DFT-r2SCAN gives near-interfacial V_O in an amorphous La2O3/SiO2 bilayer, both layers amorphous (4.4 Å into the amorphous SiO2 from interface 1, at a site bonded to 2 Si) (remark: one site in one model; shallow levels aren't counted; includes a wider rearrangement of the stack) a q(EF = E_VBM), a-La2O3 of 2 e and an equilibrium charge state at EF = EC in a-La2O3 of 0.00 e.